Simulation summary

Formula & Space group & Functional & Remark & Magnetization M [Bohr magnetons per atom] & observed \\
\hline
tetragonal Ba2Mn3As3F & P4/nmm & r²SCAN+rVV10 & - & 0.00 & - \\
hexagonal WBe2C2 & P63/mmc & r²SCAN+rVV10 & - & 0.00 & - \\
Ca2BiF7 & Imm2 & HSE & - & 0.00 & - \\
MnFeCo & P4/nmm & r²SCAN & the magnetic order is undecided & 0.00 & - \\
AlPO4 & C2 & GGA-PBEsol & - & 0.00 & - \\
alpha-MgCl2 & R-3m & r²SCAN+rVV10 & - & 0.00 & - \\
monoclinic CrNbVO6 & Cm & r²SCAN & - & 0.44 & - \\
Cs2SrTa2O7 & I4/mmm & r²SCAN+rVV10 & - & 0.00 & - \\
tetragonal Cr2TcO6 & P42/mnm & r²SCAN+rVV10 & - & 0.78 & - \\
CaNi4P2 & P42/mnm & r²SCAN+rVV10 & - & 0.00 & - \\
monoclinic Be2Al2O5 & C2/m & r²SCAN0 & - & 0.00 & - \\
triclinic Ga3V(OH)12 & P1 & r²SCAN+rVV10 & the magnetic order is undecided & 0.07 & - \\
orthorhombic Ac2InSe4I & Pbam & r²SCAN & - & 0.00 & - \\
tetragonal CsFeF3 & P4/mmm & r²SCAN & - & 0.00 & CsFeF3 (6H, P63/mmc): saturation moment per atom 0.28 μB \\
rhombohedral BaSiF6 (barium fluorosilicate) & R-3m & r²SCAN+rVV10 & - & 0.00 & - \\
cubic LaMnNi4 & F-43m & r²SCAN & - & 0.96 & - \\